DFT results

Task: estimate the DD-PBE0 on HSE06 geometries result for Zr on Y's site in cubic Y2O3 (space group Ia-3) (charge 0, spin 1/2, on the Y site with 6 O at a mean 2.28 Å, about C3 symmetry, nucleus: Y with 6 O at 2.25 to 2.33 Å, 3.52 Å from the atom with the most spin, mean of 3 alike).
Answer: spin-up minus spin-down electron count in the atom's Voronoi cell 0.003 electrons

Task: estimate the r2SCAN meta-GGA result for the O–B complex (O_i–B_Ge) in Ge (at the measured lattice, charge -1, C1 but nearly Cs symmetry, local vibrational mode: the 4th highest of 5, an asymmetric Ge-B-Ge stretch).
Answer: isotopic shift Δν in the harmonic approximation (¹⁰B relative to ¹¹B at the B atom of the defect) 21.9 cm^-1

Task: estimate the HSE06 hybrid DFT result for an O vacancy near the interface of Si4O5N2 on Si(001) (4.8 Å into the amorphous Si4O5N2 from interface 2, at a site bonded to 2 Si) (remark: one site in one model; a metastable level; the carrier is trapped on other atoms nearby; its rebonding leaves an atom further out short of a bond; not converged with the cell's size; this method missed its lab check).
Answer: ΔQ = (Σ mi ΔR_i²)^½ between charge states +2 and +1 2.6 amu^½ Å

Task: estimate the TASK result for interstitial H near the interface of amorphous Y2O3 on amorphous SiO2 (3.9 Å into the amorphous SiO2 from interface 1, bonded to 1 O at charge +1, bonded to 1 Si at charge -1) (remark: one site in one model; its depth differs with its charge; the same calculation in HSE06 missed its lab check).
Answer: +1/-1 CTL referenced to the VBM of amorphous Y2O3 2.64 eV

Task: estimate the r2SCAN meta-GGA result for an In atom (bonded to 5 O; to 6 O without the defect; 2.80 Å from the defect) at an O vacancy holding one H (charge -1; as H on metal; the missing O was bonded to 4 In; nearest metals In at 1.9 Å, In at 2.0 Å, In at 2.3 Å, In at 2.9 Å and Zn at 3.7 Å) in amorphous indium-zinc oxide (5:1 In:Zn) (remark: not checked against measurements; a learned potential made the glass; it may ionize in a larger cell; metals trap two of the electrons, and in HSE06 such forms are almost never as stable as charge +1; without the cell's charged background, about 0.2 eV higher per unit of positive charge; with the core hole its sign may differ).
Answer: In 1s BE shift (initial state only) vs. mean In BE of the defect-free film -0.12 eV and In 1s binding energy shift in the initial-state approximation, relative to the same atom without the defect -0.03 eV

Task: estimate the r2SCAN meta-GGA result for a missing Si atom near the interface of pseudomorphic Si on Si0.75Ge0.25(001) (7.4 Å into the Si from interface 1, at a site bonded to 4 Si, Fermi level at the VBM of Si0.75Ge0.25, against Si) (remark: one site in one model; not checked against measurements).
Answer: ΔHf (q = +2) 4.41 eV, ΔHf (q = +1) 4.17 eV, ΔHf (q = 0) 4.05 eV, ΔHf (q = -1) 4.38 eV and ΔHf (q = -2) 4.95 eV

Q: What does LAK on r²SCAN geometries give for an O atom (bonded to 3 Ga; 3.68 Å from the defect) at an O vacancy with one H 3.9 Å away (charge -1; as H on metal; the missing O was bonded to 1 In, 2 Ga and 1 Zn; the metals nearest to the vacant site are Ga at 1.8 Å, In at 2.0 Å, In at 2.2 Å, Zn at 2.5 Å and In at 3.2 Å) in amorphous In-Ga-Zn-O (In:Ga:Zn = 1:2:1) (remark: such values missed their lab check; a learned potential made the glass; the structure isn't a minimum in HSE06; metals trap two of the electrons, and in HSE06 such forms are almost never as stable as charge +1)?
A: The ¹⁷O quadrupolar coupling constant C_Q is 4.96 MHz.

Q: What does HSE06 on r²SCAN geometries give for an O atom (bonded to 3 In and 1 Zn; 3.42 Å from the defect) at an O vacancy (charge +2; the missing O was bonded to 2 In and 2 Zn; nearest metals Zn at 2.2 Å, In at 2.5 Å, Zn at 2.6 Å, In at 2.7 Å and Zn at 3.6 Å) in amorphous In-Ga-Zn-O (In:Ga:Zn = 3:1:1) (remark: such values missed their lab check; a learned potential made the glass)?
A: The ¹⁷O quadrupolar coupling constant C_Q is 2.44 MHz.

Q: What does r2SCAN meta-GGA give for a Zn atom (bonded to 4 O; 3.44 Å from the defect) at interstitial H (charge -1; as H on metal; nearest metals Zn at 1.6 Å, Zn at 1.8 Å, Zn at 2.5 Å, In at 2.9 Å and Zn at 3.3 Å) in amorphous indium-zinc oxide (1:2 In:Zn) (remark: such values missed their lab check; a learned potential made the glass; usually not the lowest form at this charge)?
A: The ⁶⁷Zn C_Q is 20.2 MHz and the η (EFG) is 0.48.

Task: estimate the rev-vdW-DF2 result for the step from cyclo[CH(O)CH2CH2CHCHCH2CH2CH]* and O* (initial state) to cyclo[CCH(O)CH2CH2CHCHCH2CH2]* and OH* (final state) on the Rh(100) facet.
Answer: breaking C-H bond distance at the TS 1.42 Å, dTS(H-O), forming bond 1.30 Å, TS imaginary mode frequency with a frozen slab (absolute value) 1647 cm^-1, q_Bader(ads) at the TS -1.18 e and zero-point energy correction to the forward activation energy -0.11 eV

Q: What does optB88-vdW//rev-vdW-DF2 give for Ir(acac)(CO)2 adsorbed on Ir(211) precovered with 4.4 Al per nm² (1.82 nm² cell, acac: acetylacetonate) (remark: the same calculation in rev-vdW-DF2 missed its lab check on clean surfaces; an adsorbed state may be short-lived)?
A: The adsorbate binding energy (negative = attractive) is -3.98 eV and the change in adsorption energy relative to the clean surface (positive = weaker binding) is 0.27 eV.

Task: estimate the r2SCAN meta-GGA result for an O atom (of a hydroxyl; neighbours Zn at 1.93 Å (which has 4 O), Zn at 1.97 Å (4 O); H at 0.982 Å; 0.98 Å from the defect) at interstitial H (charge +1; as a hydroxyl; nearest metals Zn at 2.4 Å, Zn at 2.6 Å, Zn at 2.6 Å, Zn at 2.8 Å and Zn at 2.9 Å) in amorphous indium-zinc oxide (1:5 In:Zn) (remark: such values missed their lab check; a learned potential made the glass; includes a lasting rearrangement of the glass; the sign means little, as η is near 1).
Answer: ¹⁷O quadrupolar coupling constant C_Q 5.73 MHz and η (EFG) 0.89